Simulation summary

formula	symmetry	case	method	result
Rb3As5O9	P31m	-	GGA-PBEsol	single-crystal elastic constant C33 27.18 GPa; single-crystal elastic constant C44 0.75 GPa; VRH Poisson's ratio 0.369
Al3As2Sb	P3m1	on the lattice of Al3P2Sb	GGA-PBEsol	single-crystal elastic constant C33 152.8 GPa; single-crystal elastic constant C44 29.14 GPa; VRH Poisson's ratio 0.327; longitudinal wave velocity of the polycrystalline aggregate 5.623 km s⁻¹; aggregate shear-wave velocity V_S 2.854 km s⁻¹; Debye temperature derived from elastic moduli 334.1 K
InCu2AlO4	P-3m1	cell parameters taken from ScCu2InO4	r2SCAN+D3(BJ)	single-crystal elastic constant C33 339.0 GPa; single-crystal elastic constant C44 32.23 GPa; VRH Poisson's ratio 0.329; longitudinal wave velocity of the polycrystalline aggregate 5.424 km s⁻¹; aggregate shear-wave velocity V_S 2.741 km s⁻¹; Debye temperature derived from elastic moduli 388.6 K
moncheite (platinum ditelluride)	-	-	optB88-vdW	single-crystal elastic constant C33 38.61 GPa; single-crystal elastic constant C44 21.60 GPa
ZrAl2PbO6	P4/mmm	-	GGA-PBEsol	single-crystal elastic constant C33 347.1 GPa; single-crystal elastic constant C44 137.0 GPa; VRH Poisson's ratio 0.240; longitudinal wave velocity of the polycrystalline aggregate 7.182 km s⁻¹; aggregate shear-wave velocity V_S 4.198 km s⁻¹; Debye temperature derived from elastic moduli 640.5 K
PbPd2Sc2	P4/mbm	-	GGA-PBEsol	single-crystal elastic constant C33 141.8 GPa; single-crystal elastic constant C44 38.24 GPa; VRH Poisson's ratio 0.342; longitudinal wave velocity of the polycrystalline aggregate 4.153 km s⁻¹; aggregate shear-wave velocity V_S 2.033 km s⁻¹; Debye temperature derived from elastic moduli 253.5 K
Ga4Te2SeS	P3m1	-	DFT-LDA	single-crystal elastic constant C33 31.65 GPa; single-crystal elastic constant C44 8.95 GPa; VRH Poisson's ratio 0.273
NbWTe4	P-6m2	-	rVV10	single-crystal elastic constant C33 47.59 GPa; single-crystal elastic constant C44 14.68 GPa; VRH Poisson's ratio 0.251
hexagonal La2O3	P-3m1	-	vdW-DF-C09	single-crystal elastic constant C33 141.5 GPa; single-crystal elastic constant C44 75.41 GPa
Zn2SeS	P-4m2	-	GGA-PBEsol	single-crystal elastic constant C33 97.63 GPa; single-crystal elastic constant C44 42.69 GPa; VRH Poisson's ratio 0.310; longitudinal wave velocity of the polycrystalline aggregate 4.828 km s⁻¹; aggregate shear-wave velocity V_S 2.535 km s⁻¹; Debye temperature derived from elastic moduli 307.0 K
InTlI2	P4/mmm	-	GGA-PBEsol	single-crystal elastic constant C33 39.36 GPa; single-crystal elastic constant C44 8.42 GPa; VRH Poisson's ratio 0.322; longitudinal wave velocity of the polycrystalline aggregate 2.307 km s⁻¹; aggregate shear-wave velocity V_S 1.182 km s⁻¹; Debye temperature derived from elastic moduli 120.7 K
InTlTe3	R3m	-	DFT-LDA	single-crystal elastic constant C33 69.14 GPa; single-crystal elastic constant C44 6.40 GPa; VRH Poisson's ratio 0.397
titanium trialuminide (TiAl3)	I4/mmm	cell parameters taken from ZrAl3	GGA-PBE	single-crystal elastic constant C33 145.1 GPa; single-crystal elastic constant C44 57.87 GPa; VRH Poisson's ratio 0.153; longitudinal wave velocity of the polycrystalline aggregate 7.027 km s⁻¹; aggregate shear-wave velocity V_S 4.496 km s⁻¹; Debye temperature derived from elastic moduli 566.8 K
Sn2SrCaO6	P4/mmm	-	r2SCAN meta-GGA	single-crystal elastic constant C33 330.7 GPa; single-crystal elastic constant C44 82.26 GPa; VRH Poisson's ratio 0.260; longitudinal wave velocity of the polycrystalline aggregate 7.162 km s⁻¹; aggregate shear-wave velocity V_S 4.080 km s⁻¹; Debye temperature derived from elastic moduli 571.7 K
NaAsSe2	R-3m	-	GGA-PBEsol	single-crystal elastic constant C33 66.17 GPa; single-crystal elastic constant C44 25.67 GPa; VRH Poisson's ratio 0.246; longitudinal wave velocity of the polycrystalline aggregate 4.186 km s⁻¹; aggregate shear-wave velocity V_S 2.428 km s⁻¹; Debye temperature derived from elastic moduli 283.5 K
NbSi3C4	P3m1	-	GFN1-xTB (tight binding)	single-crystal elastic constant C33 339.8 GPa; single-crystal elastic constant C44 61.71 GPa; VRH Poisson's ratio 0.279; longitudinal wave velocity of the polycrystalline aggregate 8.586 km s⁻¹; aggregate shear-wave velocity V_S 4.750 km s⁻¹; Debye temperature derived from elastic moduli 690.0 K